DFT results

We ran G0W0 with the Bethe-Salpeter equation (from r2SCAN) on alpha-AgVO3 and found that its energy of the lowest direct exciton by G0W0 and the Bethe-Salpeter equation is 2.90 eV and its computed binding energy of the exciton that the optical gap counts is 0.61 eV.